With MS-B86bl, we obtain for Au substituting for Ag (next to 8 Ag, 1 Pd and 3 Pt) in PtPd2Ag6 in C2/m (16.7% Au) a density of electronic states g(E) within roughly 0.4 eV on either side of the Fermi level of 0.362 states/eV per atom.